- Ti4GeC2Bi (space group P-6m2), neutral Ti-on-Bi antisite, 32-atom cell: DFT (PBEsol) density of states within about 0.4 eV of the Fermi level 0.610 states/eV per atom
- Mn3Ir5 (space group Cmmm), Co_Mn center (next to 10 Ir and 2 Mn), 1-in-12 replacement: DFT (PBEsol) (remark: doubtful: the cells may be in different spin or electronic states, so their differences needn't come from the stated change) density of states within about 0.4 eV of the Fermi level 0.989 states/eV per atom, spin polarisation near the Fermi level 19.98 %, net spin moment of the cell 11.86 μB, largest spin moment on one atom 2.410 μB